1. tetragonal BaTiO3 [P4mm], As on O's site, on the 1b site with 2 Ti neighbours at a mean 2.05 Å: DD-RSH-CAM (remark: the perfect host is probably unstable at 0 K) distance between As and its nearest neighbor Ti in the -1 charge state 2.25 Å, displacement of As from the lattice site in charge state -1 0.12 Å